| Formula | Space group | Theory | Mean atoms-in-molecules (AIM) basin volume for K [Å^3] | Mean atoms-in-molecules (AIM) basin volume for Eu [Å^3] | Mean atoms-in-molecules (AIM) basin volume for Hg [Å^3] | Mean atoms-in-molecules (AIM) basin volume for Bi [Å^3] |
|---|---|---|---|---|---|---|
| Bi1 Eu1 Hg1 K1 | #216 | r²SCAN+rVV10 | 19.6 | 24.1 | 36.3 | 48.5 |